Simulation summary

With HSE06 on r²SCAN+rVV10 geometries, we obtain for an isolated slab with 6 metal-atom layers built from bulk ferroelectric Pca21 ZrO2 in the (010) orientation (polarization along c, fluorine substituted for oxygen 2:1 on both surfaces, 2 O replaced per surface per 27 Å² cell) (remark: not checked against measurements) an energy of the parent bulk crystal relative to the bulk monoclinic (P21/c) phase of 62.7 meV per cation.

Calculations on C on Te's site in free-standing monolayer 2H-MoTe2 with rev-vdW-DF2 (remark: a lower bound, as the guest's own compounds aren't counted; not checked against measurements) yield a formation energy in the neutral charge state in the Mo-rich limit, with C referenced to graphite of 2.06 eV and a formation energy in the neutral charge state in the Te-rich limit, with C referenced to graphite of 2.33 eV.